Q: What does DFT (r2SCAN) give for SrGe<sub>6</sub>N<sub>8</sub> (#44)?
A: The Raman shift of the strongest line is 608 cm^-1, the percentage of the total Raman spectral area in the strongest line is 18, the scattering efficiency of the strongest Raman line is 120 ×10⁻⁹ per cm per sr, the total Raman scattering efficiency is 700 ×10⁻⁹ per cm per sr and the average electronic permittivity ε<sub>el</sub> is 5.01.

Q: What does DFT (r2SCAN) give for SnS2 (Fd-3m) (at 600 K)?
A: The κ<sub>L</sub> is 3.2 W/mK, the isotopically pure κ<sub>ph</sub> is 3.2 W/mK, the lattice thermal conductivity of a polycrystal with 100 nm grains is 2.1 W/mK, the lattice thermal diffusivity is 1.9 mm²/s, the volumetric heat capacity at constant volume is 1.70 MJ/(m³ K) and the C<sub>v</sub>-weighted anharmonic phonon linewidth as % of frequency is 4.2.

Task: estimate the r2SCAN+rVV10 result for NaCl-type tin monoselenide (remark: may be too low, without LO-TO splitting).
Answer: phonon cut-off frequency ν<sub>max</sub> 171 cm^-1

Task: estimate the DFT (r2SCAN) result for Sr<sub>3</sub>Cu<sub>2</sub>Sc<sub>2</sub>O<sub>5</sub>Se<sub>2</sub> (#139).
Answer: formation energy -2.6 eV per atom

Task: estimate the DFT (r2SCAN) result for c-hafnium(IV) nitride.
Answer: thermal expansion contribution to the band gap temperature coefficient at 300 K 0.02 meV/K, band gap shift due to zero-point lattice expansion 3 meV and band gap shift at 300 K due to zero-point and thermal lattice expansion 6 meV

Q: What does DFT (r2SCAN) give for SrCuF5 (C2/c)?
A: The d<sub>NN</sub>(Cu–F) is 1.84 Å and the d<sub>NN</sub>(Sr–F) is 2.37 Å.

Task: estimate the DFT (r2SCAN) result for ScPt<sub>2</sub>Si (#63) (remark: without LO-TO splitting).
Answer: ω<sub>max</sub>(Γ) 403 cm^-1

Task: estimate the DFT (r2SCAN) result for SrAu2S4 (I41/a).
Answer: √⟨u_c²⟩ of Sr at 298 K 0.103 Å, square root of the mean-square displacement (MSD) of Sr along an axis normal to c at 298 K 0.116 Å, √⟨u_c²⟩ of Au at 298 K 0.075 Å, square root of the mean-square displacement (MSD) of Au along an axis normal to c at 298 K 0.097 Å, √⟨u_c²⟩ of S at 298 K 0.087 Å and square root of the mean-square displacement (MSD) of S along an axis normal to c at 298 K 0.112 Å

Q: What does r2SCAN + SOC give for electron transport in BiAsSe<sub>3</sub> (#160) (remark: The undoped crystal's own electrons and holes change the coefficient by 10 μV/K or more up to 10¹⁸ per cm³ at 600 K and up to 10¹⁹ at 900 K, and the second set's often at heavier doping and lower temperature too. Those values hang on the gap, and on giving electrons and holes the same relaxation time. r2SCAN usually makes a gap too narrow. HSE06 gives these bands a gap of 0.46 eV)?
A: The thermoelectric power (TEP) at 300 K with doping of 1e+18 per cubic centimetre is -313 uV/K, the thermoelectric power (TEP) at 300 K with doping of 1e+19 per cubic centimetre is -138 uV/K and the thermoelectric power (TEP) at 300 K with doping of 1e+20 per cubic centimetre is -61 uV/K.

Q: What does r2SCAN+U give for FeTiSbO<sub>6</sub> (#102)?
A: The d<sub>NN</sub>(Ti–O) is 1.94 Å, the d<sub>NN</sub>(Sb–O) is 1.98 Å and the d<sub>NN</sub>(Fe–O) is 2.02 Å.

Q: What does DFT (r2SCAN) give for AgHgPS<sub>4</sub> (#7) (remark: signs depend on the cell's orientation)?
A: The piezoelectric constant e<sub>11</sub> is 0.44 C m⁻², the piezoelectric constant e<sub>12</sub> is -0.12 C m⁻², the piezoelectric constant e<sub>13</sub> is -0.32 C m⁻², the piezoelectric constant e<sub>15</sub> is -0.11 C m⁻², the piezoelectric constant e<sub>24</sub> is 0.15 C m⁻² and the piezoelectric constant e<sub>26</sub> is -0.18 C m⁻².

Task: estimate the PBEsol + SOC result for LaAgSb2 (P4/nmm).
Answer: superconducting transition temperature for μ* = 0.10 0.00 K and superconducting transition temperature for μ* = 0.16 0.00 K

Q: What does r2SCAN and r2SCAN+rVV10 give for K3BiAs6Se12 (P-3)?
A: The static relative permittivity is 14.

Q: What does r2SCAN + SOC give for erbium bismuthide (#225) (remark: The undoped crystal's own electrons and holes change the coefficient by 10 μV/K or more up to 10²¹ per cm³ at 300 K, up to 10²¹ at 600 K and up to 10²¹ at 900 K, and the second set's often at heavier doping and lower temperature too. Those values, of which some even have their sign reversed, hang on the overlap, and on giving electrons and holes the same relaxation time. r2SCAN can close a real gap. In the DFT code and without spin-orbit coupling, HSE06 gives these bands no gap)?
A: The Seebeck coefficient S (undoped, DOS scattering, 300 K) is 1 uV/K, the Seebeck coefficient S (undoped, DOS scattering, 600 K) is 1 uV/K and the Seebeck coefficient S (undoped, DOS scattering, 900 K) is 2 uV/K.

Q: What does r2SCAN+U give for ZnNiGeO4 (P4122)?
A: The F<sub>vib</sub> including zero-point energy at 50 K is 71 meV atom⁻¹, the F<sub>vib</sub> including zero-point energy at 100 K is 71 meV atom⁻¹, the F<sub>vib</sub> including zero-point energy at 200 K is 64 meV atom⁻¹, the F<sub>vib</sub> including zero-point energy at 298 K is 50 meV atom⁻¹, the F<sub>vib</sub> including zero-point energy at 600 K is -27 meV atom⁻¹ and the F<sub>vib</sub> including zero-point energy at 1000 K is -185 meV atom⁻¹.

Q: What does r2SCAN + SOC give for electron transport in ordered Sr<sub>0.5</sub>Ca<sub>0.5</sub>ZrO<sub>3</sub> (#65)?
A: The thermoelectric power (TEP) at 600 K with doping of 1e+18 per cubic centimetre is -596 uV/K, the thermoelectric power (TEP) at 600 K with doping of 1e+19 per cubic centimetre is -399 uV/K, the thermoelectric power (TEP) at 600 K with doping of 1e+20 per cubic centimetre is -212 uV/K and the thermoelectric power (TEP) at 600 K with doping of 1e+21 per cubic centimetre is -71 uV/K.